formula  space group  method  remark  ω_max(Γ) [cm⁻¹]
Al4Co7Sn  P-3m1  PBEsol  without LO-TO splitting  386
Mg2SnTe3  P-3m1  HSE06  without LO-TO splitting  258
Ba2BiCdP  Cmc2_1  MACE-MPA-0+D3(BJ) (machine-learned potential)  without LO-TO splitting  221
Al2Ga5P4Sb3  R3m  PET-OMAD-S (machine-learned potential)  without LO-TO splitting  421